[PET-MAD-S 1.6 (machine-learned potential)] Sr4BaS5 (I4/mmm) (remark: without LO-TO splitting): highest optical phonon frequency at Γ = 277 1/cm
[MEAM (force field)] PdCu4 (I4/m) (remark: without LO-TO splitting): highest optical phonon frequency at Γ = 210 1/cm
[DFT-PBEsol] MgZrAg (P4/nmm) (remark: without LO-TO splitting): highest optical phonon frequency at Γ = 248 1/cm
[Stillinger-Weber (force field)] Cd2Hg2ZnSe5 (R3m) (remark: without LO-TO splitting): highest optical phonon frequency at Γ = 309 1/cm